Crystal, Space group, System, experiment, Functional, Remark, Theoretical band gap [eV]
Ir2SOCl2, Pm, -, -, N12, -, 1.06
CaCd2ZnTe4, R3m, -, -, PBEsol, -, 0.75
magnesium orthogermanate, Cmc21, using the Mg2SiO4 cell parameters, "Mg2GeO4 (spinel, Fd-3m): optical gap 5.1 eV (film, spectroscopic ellipsometry)", DD-PBE0+SOC, -, 7.40
Rb2NaCaF6, Fm-3m, 6 GPa, -, HISS, "doubtful: a missing or small moment may come from starting with too little spin, or none", 0.00